Simulation summary

compound & space group & case & functional & remark & result \\
\hline
cadmium diarsenide & I4_122 & -1.6% uniaxial strain along [001] & PBEsol & - & energy relative to the unstrained cell 1.211 meV/atom; uniaxial stress, positive in tension -0.984 GPa \\
pyrite-type magnesium dioxide & - & -4.5% biaxial strain in the (001) plane, other dimensions held & r2SCAN & - & energy relative to the unstrained cell 47.13 meV/atom; mean in-plane stress, positive in tension -19.84 GPa \\
ordered Cd0.75Zn0.25O & P-43m & +0.5% biaxial strain in the (110) plane & r2SCAN & - & energy relative to the unstrained cell 0.304 meV/atom; mean in-plane stress, positive in tension 0.653 GPa \\
Be2SeTe & I-42d & +2.25% biaxial strain in the (100) plane, other dimensions held & vdW-DF-cx & - & energy relative to the unstrained cell 9.096 meV/atom; mean in-plane stress, positive in tension 3.159 GPa \\
RbO2Cl & Cmcm & +1.8% shear strain between [001] and [100] & r²SCAN+D4 & - & energy relative to the unstrained cell 0.126 meV/atom; shear stress 0.113 GPa \\
ordered MoSSe0.5Te0.5 & Cm & +2% biaxial strain in the (100) plane, other dimensions held & r²SCAN+D3(BJ) & - & energy relative to the unstrained cell 11.47 meV/atom; mean in-plane stress, positive in tension 4.378 GPa \\
ordered Mg0.2Zn0.8S0.2Se0.8 & I-4m2 & +1% uniaxial strain along [001] & optB88-vdW & - & energy relative to the unstrained cell 0.387 meV/atom; uniaxial stress, positive in tension 0.434 GPa \\
InGaAl2N4 & P-42m & +2.4% biaxial strain in the (110) plane & r2SCAN & - & energy relative to the unstrained cell 15.99 meV/atom; mean in-plane stress, positive in tension 9.017 GPa \\
ordered RhBiSe0.75S0.25 & R3 & -0.8% uniaxial strain along [11-20] & PBEsol & - & energy relative to the unstrained cell 0.598 meV/atom; uniaxial stress, positive in tension -1.181 GPa \\
orthorhombic nickel monogermanide & - & +1.6% biaxial strain in the (010) plane & MACE-MPA-0 (machine-learned potential) & - & energy relative to the unstrained cell 2.458 meV/atom; mean in-plane stress, positive in tension 1.804 GPa \\
Fr2ZnF5 & P4/mmm & -2% uniaxial strain along [110] & PBEsol & - & energy relative to the unstrained cell 0.487 meV/atom; uniaxial stress, positive in tension -0.359 GPa \\
InGa2P2As & I-4m2 & +3.6% biaxial strain in the (001) plane, other dimensions held & GFN1-xTB (tight binding) & - & energy relative to the unstrained cell 26.54 meV/atom; mean in-plane stress, positive in tension 4.597 GPa \\
Mg2AgGaTe4 & I-42m & +4.5% uniaxial strain along [001] & r²SCAN+SOC & - & energy relative to the unstrained cell 5.436 meV/atom; uniaxial stress, positive in tension 1.279 GPa \\
AlZn3 & R-3m & +1.5% biaxial strain in the (0001) plane & PET-OMat-S (machine-learned potential) & - & energy relative to the unstrained cell 0.054 meV/atom; mean in-plane stress, positive in tension -0.150 GPa \\
AgCu2AsTe4 & I-42m & +1.6% biaxial strain in the (001) plane, other dimensions held & HSE06 & - & energy relative to the unstrained cell 4.594 meV/atom; mean in-plane stress, positive in tension 1.567 GPa \\
silicon(IV) sulfide & Pna2_1 & +1.5% biaxial strain in the (001) plane, other dimensions held & PET-OMAD-S (machine-learned potential) & - & energy relative to the unstrained cell 1.924 meV/atom; mean in-plane stress, positive in tension 0.922 GPa \\
kesterite-type copper zinc tin selenide & - & -2% uniaxial strain along [001] & PBEsol & - & energy relative to the unstrained cell 1.217 meV/atom; uniaxial stress, positive in tension -0.849 GPa \\
CsRbCaCl4 & I4mm & +2.4% biaxial strain in the (001) plane & AM05 & - & energy relative to the unstrained cell 4.313 meV/atom; mean in-plane stress, positive in tension 0.810 GPa \\
GeAsSe & Pnna & +1.5% uniaxial strain along [010] & r²SCAN+D3(BJ) & - & energy relative to the unstrained cell 0.949 meV/atom; uniaxial stress, positive in tension 0.799 GPa \\
La2Ag2O5 & C2/m & -1.5% biaxial strain in the (100) plane & HSE06 & doubtful & energy relative to the unstrained cell 4.694 meV/atom \\
MoSnO4 & P213 & +1.5% biaxial strain in the (001) plane & PET-OMat-S (machine-learned potential) & - & energy relative to the unstrained cell 0.451 meV/atom; mean in-plane stress, positive in tension 0.265 GPa \\
In3Ga3Sb2P4 & Cm & +1.6% biaxial strain in the (001) plane & r2SCAN & - & energy relative to the unstrained cell 4.693 meV/atom; mean in-plane stress, positive in tension 1.799 GPa \\
antifluorite dipotassium telluride & - & +4.5% uniaxial strain along [001] & PET-MAD-S 1.6 (machine-learned potential) & - & energy relative to the unstrained cell 5.743 meV/atom; uniaxial stress, positive in tension 0.938 GPa \\
cadmium silicon diphosphide chalcopyrite & - & +1.5% uniaxial strain along [100] & PBEsol & - & energy relative to the unstrained cell 1.151 meV/atom; uniaxial stress, positive in tension 1.192 GPa \\